| Formula | Symmetry | System | Functional | Remark | Result |
|---|---|---|---|---|---|
| Sn5Sr3 | Cmcm | - | HISS | - | density of states within about 0.4 eV of the Fermi energy 0.336 states/eV per atom |
| TiTaRuCo5 | Pmm2 | - | r2SCAN+rVV10 | - | density of states within about 0.4 eV of the Fermi energy 1.040 states/eV per atom |
| Ti5CN4 | I4/mmm | neutral Ti vacancy (next to 4 C and 2 N), simulation box of 50 atoms | TASK | - | density of states within about 0.4 eV of the Fermi energy 0.323 states/eV per atom |
| TiW2Si2C5 | R3m | B substitutional on C (site 3 of 5), 1 out of 20 | r2SCAN+D3(BJ)-ATM+SOC | - | density of states within about 0.4 eV of the Fermi energy 0.347 states/eV per atom |
| GaTi3Zr3Sb2 | P-62m | - | optB88-vdW | - | density of states within about 0.4 eV of the Fermi energy 0.628 states/eV per atom |
| Zr5Cu3 | P4/mmm | neutral Cu vacancy (12-fold site), 32-atom cell | HISS | doubtful: the cells may differ in a second way, such as a distortion that only some of them made, so their differences needn't come from the stated change | density of states within about 0.4 eV of the Fermi energy 0.689 states/eV per atom |
| SnCr12Si3 | Fm-3 | - | OFR2 | - | density of states within about 0.4 eV of the Fermi energy 0.709 states/eV per atom |
| YLaGeSe | R3m | - | MGGAC | - | density of states within about 0.4 eV of the Fermi energy 0.227 states/eV per atom |
| (11-20) ScS surface | P63/mmc | 9.0 Å thick film | LDA | - | density of states within about 0.4 eV of the Fermi energy 0.657 states/eV per atom |
| RuYP | P-62m | Co substitutional on Ru, 1 out of 9 | r2SCAN | - | density of states within about 0.4 eV of the Fermi energy 0.348 states/eV per atom |
| AlInAs2 | Amm2 | neutral antisite Al on the As sublattice (next to 1 Al, 1 As and 2 In), simulation box of 48 atoms | HSE06 | - | density of states within about 0.4 eV of the Fermi energy 0.242 states/eV per atom |
| ScSe | P63/mmc | S substituting for Se (site 1 of 2), 1 in 16 | r2SCAN | - | density of states within about 0.4 eV of the Fermi energy 0.462 states/eV per atom |
| Y8Ge3PS4 | R-3m | neutral Ge self-interstitial, simulation box of 32 atoms | HSE06 | - | density of states within about 0.4 eV of the Fermi energy 0.191 states/eV per atom |
| Zn2Sc | P63/mmc | - | r2SCAN-L | - | density of states within about 0.4 eV of the Fermi energy 0.820 states/eV per atom |
| PtY2 | Pnma | Al substitutional on Pt, 1 out of 8 | vdW-DF3-opt1 | - | density of states within about 0.4 eV of the Fermi energy 0.940 states/eV per atom |
| Pt11PdTe6 | P1 | dopants close together | r2SCAN | - | density of states within about 0.4 eV of the Fermi energy 0.432 states/eV per atom |
| Zn4Mg6Ba | P-6m2 | In substitutional on Zn (8-fold site), 1 out of 12 | r2SCAN+SOC | - | density of states within about 0.4 eV of the Fermi energy 0.369 states/eV per atom |
| LaTe2S | - | ultrathin sheet | HSE06 | - | density of states within about 0.4 eV of the Fermi energy 0.141 states/eV per atom |
| MgLaCuGa | F-43m | - | r2SCAN+SOC | - | density of states within about 0.4 eV of the Fermi energy 0.405 states/eV per atom |
| GaPd8Ge2 | Immm | - | HSE06 | - | density of states within about 0.4 eV of the Fermi energy 0.252 states/eV per atom |
| V2TaHfGe2 | P4mm | Zr substitutional on Hf, 1 out of 4 | r2SCAN+D3(BJ)-ATM | - | density of states within about 0.4 eV of the Fermi energy 0.427 states/eV per atom |
| NiAs-type CuSn | - | In substitutional on Sn, with 25% indium | r2SCAN | - | density of states within about 0.4 eV of the Fermi energy 0.292 states/eV per atom |
| RuSc2MgC | P4/mmm | - | r2SCAN+SOC | - | density of states within about 0.4 eV of the Fermi energy 0.356 states/eV per atom |
| Ga2V2Nb | P4/mbm | neutral Ga vacancy, simulation box of 30 atoms | r2SCAN | - | density of states within about 0.4 eV of the Fermi energy 0.715 states/eV per atom |
| ZrScS | P4/nmm | In substitutional on Sc, 1 out of 8 | HISS | - | density of states within about 0.4 eV of the Fermi energy 0.511 states/eV per atom |
| Pt5Se8Te2 | P-3m1 | neutral antisite Se on the Pt sublattice (site 2 of 3), simulation box of 45 atoms | vdW-DF3-opt2 | - | density of states within about 0.4 eV of the Fermi energy 0.317 states/eV per atom |
| Bi4Sn2In5 | P2/m | - | WC | - | density of states within about 0.4 eV of the Fermi energy 0.515 states/eV per atom |
| Au2Nb | I4/mmm | neutral Au vacancy, simulation box of 27 atoms | r2SCAN | - | density of states within about 0.4 eV of the Fermi energy 0.698 states/eV per atom |
| Mo2TaS6 | - | ultrathin sheet | HSE06 | - | density of states within about 0.4 eV of the Fermi energy 0.195 states/eV per atom |
| Al3Cu2Co | P3m1 | neutral C interstitial, simulation box of 54 atoms | AM05 | - | density of states within about 0.4 eV of the Fermi energy 0.489 states/eV per atom; spin polarisation in the vicinity of the Fermi level -12.08 %; M_tot per cell 3.837 μ_B; maximum local spin moment 0.555 μ_B |
| Ir2Ru4MoW | Amm2 | - | r2SCAN | - | density of states within about 0.4 eV of the Fermi energy 0.663 states/eV per atom |
| Co4La2Ge3P | P4mm | - | r2SCAN | - | density of states within about 0.4 eV of the Fermi energy 0.648 states/eV per atom; spin polarisation in the vicinity of the Fermi level 5.60 %; maximum local spin moment 0.993 μ_B |